Computed values

Calculations on α-silicon nitride (+2.4% (10-10) biaxial strain) with LDA (remark: doubtful) yield a harmonic mean of the directional hole effective masses of 1.451 m0.